Calculated properties

compound; space group; system; functional; remark; result
PrSbTe; Pnma; -; DFT (PBE); 4f levels left out; theoretical band gap 0.00 eV
Fe2K6O5; Cm; -; DFT (r2SCAN); -; "maximum spin polarization of the current over all directions 0.0 %; maximum altermagnetic spin splitting 0.00 eV; average altermagnetic spin splitting 0.000 eV"
Ti2CuO5; C2/c; -; r²SCAN+U; -; volume per atom 10.6 A^3/atom
MnAs3; Im-3; -; DFT (r2SCAN); -; volume per atom 20.7 A^3/atom
Pa2Ru3Ga; R-3m; -; DFT (r2SCAN); -; "calculated density 13.21 g/cc; atomization energy per atom 6.26 eV atom⁻¹; DOS at the Fermi level 0.96 per eV per atom"
C2N2S2ClF3; P-1; -; r²SCAN+D4; -; formation energy -0.60 eV atom⁻¹
L10 ZnPt; P4/mmm; -; DFT (PBE); -; "shear modulus G 64 GPa; modulus of elasticity in tension 172 GPa"
Ga2NiLi3; P3m1; -; DFT (r2SCAN); -; "calculated density 4.69 g/cc; formation energy ΔEcp relative to the most competing phases 42 meV per atom; atomization energy per atom 2.80 eV atom⁻¹; DOS at the Fermi level 0.28 per eV per atom"
Li5PO; C2/m; -; r²SCAN+rVV10; -; "calculated density 1.68 g/cc; formation energy ΔEcp relative to the most competing phases 35 meV per atom; atomization energy per atom 3.35 eV atom⁻¹"
MnCuF4; C2/m; start: HSE06; DFT (HSE06); -; HSE06 starting-point band gap for G0W0 2.96 eV
rhombohedral cesium germanium chloride; -; -; HSEsol; -; theoretical band gap 4.80 eV
VFeSbO6; P4_2nm; -; DFT (r2SCAN); -; volume per atom 10.6 A^3/atom
Fe3B; Cmcm; -; DFT (PBE); -; formation energy -0.22 eV atom⁻¹
LiLa(CN2)2; I4/mcm; -; r²SCAN, harmonic; -; "lowest Γ-point optical phonon frequency (r2SCAN, negative if imaginary) 97 cm^-1; r2SCAN maximum zone-center phonon frequency without the nonanalytic correction 2070 cm^-1; lowest wavenumber of the cell-doubling phonons calculated with r2SCAN (negative if imaginary) -18 cm^-1; largest-magnitude imaginary frequency in the r2SCAN phonon spectrum (shown as negative, 0 if none) -18 cm^-1; ω_max (r2SCAN) 2231 cm^-1"
Cd14Au3Na2; R-3m; -; DFT (r2SCAN); -; "calculated density 8.80 g/cc; formation energy ΔEcp relative to the most competing phases 19 meV per atom; atomization energy per atom 1.59 eV atom⁻¹; DOS at the Fermi level 0.29 per eV per atom"
CsSnBr3 (cesium tin bromide); Im-3; -; r²SCAN+rVV10; -; magnetic moment per atom 0.00 μB/atom